Calculated properties

compound; space group; case; theory; remark; result
Mg2Sn (magnesium stannide); P-62m, no. 189; -; DFT-PBE; -; density of states within about 0.4 eV of the Fermi level 0.465 states/eV per atom
Pt2PdNiSi4; Pm; Fe substituting for Ni, 1 in 4; DFT-PBE; -; density of states within about 0.4 eV of the Fermi level 0.285 states/eV per atom
FeCo2Ni5; Pm, no. 6; -; DFT-PBE; -; "density of states within about 0.4 eV of the Fermi level 1.090 states/eV per atom; spin polarisation near the Fermi level -63.24 %; largest spin moment on one atom 2.627 μB"
TaTi3Si4; Pmmm, no. 47; neutral Si vacancy defect (site 2 of 2), 32-atom cell; DFT-PBEsol; -; density of states within about 0.4 eV of the Fermi level 0.676 states/eV per atom
MoCrAl; I4mm, no. 107; neutral Cr vacancy defect, 27-atom cell; DFT-PBE; doubtful; density of states within about 0.4 eV of the Fermi level 0.747 states/eV per atom
Pt2Al3; P-3m1; In substituting for Al (11-fold site), 1 in 18; DFT-PBE; -; density of states within about 0.4 eV of the Fermi level 0.193 states/eV per atom
HfZrTiN3; P3m1; F substituting for N (site 4 of 6), 16.7% F; DFT (LDA); -; density of states within about 0.4 eV of the Fermi level 0.443 states/eV per atom
ZrTiSi4; Amm2, no. 38; neutral Si vacancy defect (site 4 of 4), 54-atom cell; DFT-PBE; -; density of states within about 0.4 eV of the Fermi level 0.274 states/eV per atom
LaFeSi; P4/nmm, no. 129; -; DFT-PBE; doubtful; density of states within about 0.4 eV of the Fermi level 0.821 states/eV per atom
SnPtSe4; P2/m, no. 10; Bi-for-Se substitution (next to 1 Pt and 2 Sn), 1 in 16; rev-vdW-DF2; -; density of states within about 0.4 eV of the Fermi level 0.278 states/eV per atom
Pt8GeSi7; Pm; As substituting for Si (site 2 of 7), 14.3% As; DFT-PBEsol; -; density of states within about 0.4 eV of the Fermi level 0.284 states/eV per atom
TaNb2V3N6; Amm2, no. 38; -; DFT-PBE; -; density of states within about 0.4 eV of the Fermi level 0.308 states/eV per atom
Mo7W; Im-3m; -; DFT-PBE; -; density of states within about 0.4 eV of the Fermi level 0.642 states/eV per atom
HgIn; R-3m, no. 166; Zn-for-In substitution, 6.25% Zn; DFT-PBE; -; density of states within about 0.4 eV of the Fermi level 0.391 states/eV per atom
TaCu; R-3m; neutral Ta vacancy, 32-atom cell; DFT-PBE; -; density of states within about 0.4 eV of the Fermi level 0.775 states/eV per atom
Sn2Ge2S4Te3Se; -; ultrathin sheet; revPBE+D3; -; density of states within about 0.4 eV of the Fermi level 0.407 states/eV per atom
Pt6SiGe2; P-6, no. 174; -; DFT (LDA); -; density of states within about 0.4 eV of the Fermi level 0.214 states/eV per atom
LaCu3Ni2; Cmmm, no. 65; -; DFT-PBE; -; density of states within about 0.4 eV of the Fermi level 0.476 states/eV per atom
Mn2IrPt; C2/m, no. 12; -; DFT-PBEsol; not the ground state; "density of states within about 0.4 eV of the Fermi level 1.129 states/eV per atom; spin polarisation near the Fermi level 25.29 %; largest spin moment on one atom 1.555 μB"
MoN; P63/mmc; -; DFT (LDA); -; density of states within about 0.4 eV of the Fermi level 0.420 states/eV per atom
Au2PbP2; Cmcm, no. 63; Cd-for-Au substitution (2-fold site), 1 in 12; DFT-r2SCAN; -; density of states within about 0.4 eV of the Fermi level 0.309 states/eV per atom
AuBeSb; Cmc2_1, no. 36; -; DFT-PBEsol; -; density of states within about 0.4 eV of the Fermi level 0.161 states/eV per atom
Ge5Si2C5; Pm; -; DFT-r2SCAN; -; density of states within about 0.4 eV of the Fermi level 0.050 states/eV per atom
BaAu5; P6/mmm, no. 191; Ca-for-Ba substitution, 1 in 6; DFT-PBEsol; doubtful; density of states within about 0.4 eV of the Fermi level 0.361 states/eV per atom
Nb3V2CN4; Amm2, no. 38; B-for-N substitution (site 2 of 4), 25% B; DFT-PBEsol; -; density of states within about 0.4 eV of the Fermi level 0.546 states/eV per atom
WMo3Ge4Si4; P4mm, no. 99; -; DFT-r2SCAN; -; density of states within about 0.4 eV of the Fermi level 0.143 states/eV per atom
Nb2O3Se; P3m1, no. 156; -; vdW-DF-C09; -; density of states within about 0.4 eV of the Fermi level 0.686 states/eV per atom
BaCdAlSi2; P3m1; neutral Al vacancy, 30-atom cell; DFT-PBE; -; density of states within about 0.4 eV of the Fermi level 0.364 states/eV per atom
Ta3Nb4VN8; Cm, no. 8; neutral vanadium antisite on the Nb site (site 4 of 4), 32-atom cell; DFT-PBEsol; -; density of states within about 0.4 eV of the Fermi level 0.132 states/eV per atom
Pt2S2SeTe; Pm; -; vdW-DF-C09; -; density of states within about 0.4 eV of the Fermi level 0.258 states/eV per atom
TaSnS4; P-3m1, no. 164; neutral interstitial H, 24-atom cell; DFT (LDA); -; density of states within about 0.4 eV of the Fermi level 0.255 states/eV per atom
LiAl; I41/amd; under -0.75% of biaxial strain in the (001) plane; WC; doubtful: the k-mesh, or the interpolation on it, may be too coarse; density of states within about 0.4 eV of the Fermi level 0.166 states/eV per atom